Computed values

Q: What does DFT (PBEsol) give for Pt2RuNiSi4 in Pm?
A: The lattice constant a is 5.409 Å, the lattice constant b is 3.400 Å, the lattice constant c is 5.996 Å, the density is 9.971 g/cm³, the mean distance to the nearest neighbour is 2.366 Å and the mean distance from Ru to its 10 nearest neighbours is 2.583 Å.

Q: What does PBE+SOC give for a SnGe(110) slab in F-43m (8.6 Å film, hydrogen-capped)?
A: The ionization potential is 4.5 eV.

Task: estimate the revPBE result for the (11-20) surface of InAlSb2 in P3m1 (4.5 Å film).
Answer: electron affinity 3.4 eV

Task: estimate the DFT (PBEsol) result for a 2D sheet of C.
Answer: lattice constant a 2.461 Å, mean distance to the nearest neighbour 1.421 Å, height between the outermost atoms 0.000 Å and mean distance from C to its 3 nearest neighbours 1.421 Å

Task: estimate the PBE+D3(BJ) result for a neutral vacant S site (Va<sub>S</sub>) (site 3 of 4) in WMo<sub>3</sub>S<sub>4</sub>Se<sub>4</sub> in Cm (24-atom cell).
Answer: mean outward shift of the defect site's first shell of neighbours -0.031 Å and largest shift of a host atom 0.057 Å

Q: What does BLYP give for LaPt<sub>2</sub>Si<sub>2</sub> in I4/mmm?
A: The density of states within about 0.4 eV of the Fermi level is 0.589 states/eV per atom.

Q: What does DFT (PBE) give for a neutral Sb antisite on the As site (Sb<sub>As</sub>) in Al<sub>3</sub>AsSb<sub>2</sub> in Imm2 (30-atom cell, from the pure elements) (remark: doubtful: it includes the strain energy of another functional's geometry)?
A: The formation energy is 0.9 eV.

Q: What does WC give for a 2D sheet of In<sub>2</sub>Ga<sub>4</sub>Se<sub>3</sub>Te<sub>2</sub>S (remark: doubtful: it includes the strain energy of another functional's geometry)?
A: The energy of mixing from In6Se3Te2S and Ga6Se3Te2S as such sheets is 5.719 meV/atom.

Task: estimate the DFT-LDA result for 1T-PtSSe (remark: doubtful).
Answer: density of states within about 0.2 eV of the Fermi level 0.169 states/eV per atom

Task: estimate the HSEsol result for a wurtzite InN(10-10) slab (9.3 Å film).
Answer: ionization potential 5.8 eV

Q: What does DFT-LDA give for CoNiSi<sub>2</sub> in Pmm2?
A: The net magnetic moment is 0.1 μB per atom.

Task: estimate the DFT (PBEsol) result for a neutral Si-on-C antisite in SnSi3CGe3 in R3m (32-atom cell, from the pure elements) (remark: doubtful: it includes the strain energy of another functional's geometry).
Answer: formation energy -1.0 eV

Q: What does DFT (PBE) give for the (110) surface of fluorite-type PtAl2 in Fm-3m (12.6 Å film)?
A: The surface energy is 1.3 J/m².

Task: estimate the DFT (PBE) result for a gamma-TiCu(100) slab (4.7 Å film).
Answer: surface energy 2.0 J/m²

Task: estimate the PET-OMat-S (machine-learned potential) result for Co<sub>2</sub>PtAl in I4/mmm.
Answer: volume 13 Å³ per atom

Q: What does MACE-MPA-0+D3(BJ) (machine-learned potential) give for a neutral Cu interstitial defect (Cu<sub>i</sub>) in CuAu-ordered GaAlAs<sub>2</sub> (32-atom cell, from the pure elements)?
A: The formation energy is 1.2 eV.

Task: estimate the RPBE result for a (001) thin film of InTe (about 9 Å thick, with Cd for the outermost In).
Answer: density of states within about 0.2 eV of the Fermi level 0.379 states/eV per atom

Q: What does DFT (PBEsol) give for HfTiN in Pmn2<sub>1</sub>?
A: The volume is 14 Å³ per atom.

Task: estimate the DFT (PBEsol) result for a P-on-S substitution (P<sub>S</sub>) in Pd<sub>4</sub>S in P-42<sub>1</sub>c (1 in 8).
Answer: density of states within about 0.4 eV of the Fermi level 0.568 states/eV per atom

Q: What does DFT (PBEsol) give for a Lu<sub>2</sub>Pd<sub>2</sub>In(100) slab in P4/mbm (11.3 Å film)?
A: The mean distance to the nearest neighbour is 2.795 Å, the distance between the film's outermost nuclei is 9.850 Å and the shortest distance between two atoms is 2.728 Å.

Q: What does DFT (PBEsol) give for Ga substituting for Sn in SnGeSi6 in P-42m (1 in 4)?
A: The lattice constant a is 5.565 Å, the lattice constant c is 5.577 Å and the change in volume per atom is -1.480 %.

Q: What does PW91 give for N substituting for O (site 2 of 4) in K5NaSb2O8 in P2 (6.25% N)?
A: The net spin moment of the cell is 1 μB and the largest spin moment on one atom is 0.896 μB.

Task: estimate the revPBE+D3(BJ) result for a CaC2-type LuC<sub>2</sub>(100) slab (5.3 Å film).
Answer: work function 3.2 eV

Task: estimate the PBE+D3(BJ) result for a 2D sheet of ZrTiS<sub>2</sub>Se<sub>2</sub> in Pm (2 layers).
Answer: cleavage energy 0.5 J/m²

Task: estimate the DFT (PBEsol) result for a sheet of GaScO3 in P3m1 (2 layers) (remark: doubtful).
Answer: work function 4.6 eV

Task: estimate the SevenNet-0 (machine-learned potential) result for a P-on-O substitution (P<sub>O</sub>) in Cu<sub>2</sub>O in P4<sub>2</sub>/nnm (under +0.8% of biaxial strain in the (001) plane, 1 in 8).
Answer: substitution energy 1.8 eV

Task: estimate the PW91 result for a TiC(0001) slab in P6<sub>3</sub>/mmc (17.2 Å film).
Answer: theoretical band gap 0.0 eV

Task: estimate the DFT (PBEsol) result for the (001) surface of MnFeO2 in I41/amd (4.5 Å film).
Answer: work function 3.6 eV

Q: What does DFT (r2SCAN) give for the (001) facet of tetragonal chalcocite (Cu<sub>2</sub>S) (5.2 Å film)?
A: The ionization potential is 4.6 eV.

Task: estimate the DFT (PBEsol) result for a neutral Ti-on-Pt antisite (next to 3 Ge, 1 Si and 4 Ti) in Ti2Pt2GeSi in R3m (24-atom cell).
Answer: net spin moment of the cell 3.999 μB and largest spin moment on one atom 1.162 μB

Q: What does r2SCAN+D4 give for a 2D sheet of Bi<sub>3</sub>SbS<sub>2</sub>Te<sub>4</sub> in Cm (1 layer) (remark: doubtful)?
A: The electron affinity is 4.3 eV.

Q: What does DFT (PBE) give for Ta<sub>2</sub>TiVSe<sub>8</sub> in C2/m?
A: The net magnetic moment is 0.2 μB per atom.